Calculated properties

When Sr2GdOsO6 (strontium gadolinium osmium oxide) [P21/c, no. 14] is calculated with r2SCAN shifted to the HSE06 gap, the theoretical excess of the optical onset over the energy gap is 0.65 eV, the direct optical absorption onset E_onset at 10 μm⁻¹ is 2.97 eV, the α_direct at λ = 589 nm is 0.00 per μm and the ideal solar cell efficiency for a 0.5 μm thick absorber with direct absorption only is 6.2 %.